AlGaB2P4 in Amm2 by vdW-DF2 → effective mass of electrons 0.26 m_e
In7P2As5 in R3m by HISS → effective mass of electrons 0.06 m_e
Bi2S2Te in C2/m by HSE06+D3(BJ) → effective mass of electrons 0.17 m_e
ordered Si1.5Ge0.5C3 in Cm by r2SCAN meta-GGA (remark: doubtful: two programs disagree under PBEsol) → effective mass of electrons 0.46 m_e
SrCaGaSbO6 in I-4 by r²SCAN+D3(BJ) → effective mass of electrons 0.34 m_e
ordered Ga0.625Al0.375Sb in P3m1 by DFT (PBEsol) (remark: doubtful: the gap is so narrow that the bands may be inverted) → effective mass of electrons 0.05 m_e
Y2CaS3O in Cm by r2SCAN meta-GGA → effective mass of electrons 0.92 m_e
NaICl2 in C2/c by r²SCAN+D4 → effective mass of electrons 0.95 m_e
Mg2Be2SeTe3 in R3m by DFT (PBEsol) → effective mass of electrons 0.37 m_e
ordered AlP0.5As0.5 in Pmn2_1 by DFT (PBEsol) (remark: doubtful) → effective mass of electrons 0.31 m_e
Ga2InB2As5 in R3m by HISS+SOC → effective mass of electrons 0.13 m_e
Bi4SOSe2Cl4 in Cm by DFT-LDA → effective mass of electrons 0.79 m_e
Al2GaB2P5 in R3m by r2SCAN meta-GGA → effective mass of electrons 0.40 m_e
AlInMg3S6 in R3m by AK13 → effective mass of electrons 0.90 m_e
PbN3Cl in P2_1/m by r2SCAN meta-GGA (remark: doubtful) → effective mass of electrons 0.71 m_e
Ba4As2HBr in R-3m by LDA (VWN) → effective mass of electrons 0.63 m_e
Zn2CaSSe2 in I-4m2 by DFT (PBEsol) → effective mass of electrons 0.18 m_e
GaAlCu2Te4 in I-4 by PBEsol+U (remark: doubtful) → effective mass of electrons 0.21 m_e
RbKPtH2 in R3m by r²SCAN+rVV10 → effective mass of electrons 0.71 m_e
ThCu2Br6 in P-31m by rVV10 → effective mass of electrons 0.34 m_e
ordered ZrS1.5Se0.5 in Pm by rev-vdW-DF2 → effective mass of electrons 0.52 m_e
Al2GaYN4 in Cm by DFT-LDA → effective mass of electrons 0.25 m_e
ordered Sn0.5Si0.5O2 in P222_1 by r2SCAN meta-GGA → effective mass of electrons 0.65 m_e
InGaAl2P2Sb2 in P2 by DFT (PBEsol) (remark: doubtful: the gap is so narrow that the bands may be inverted) → effective mass of electrons 0.10 m_e
LiLaOSe in P4/nmm by DFT (PBEsol) → effective mass of electrons 0.46 m_e
CaGeAs2 in I-42d by OFR2 → effective mass of electrons 0.43 m_e
Cd7MgSSe7 in P3m1 by mBEEF → effective mass of electrons 0.14 m_e
HgSc4As4Se in R3m by SCAN+rVV10 → effective mass of electrons 2.87 m_e
Al2GaScN4 in Pmm2 by DFT-LDA → effective mass of electrons 0.52 m_e
Ca4Sr2TeSe2S3 in C2 by rev-vdW-DF2 (remark: doubtful) → effective mass of electrons 0.39 m_e
CsRbH4As2 in Pm by BLYP → effective mass of electrons 0.33 m_e
Li4Br2IClF4 in Amm2 by r2SCAN meta-GGA → effective mass of electrons 2.05 m_e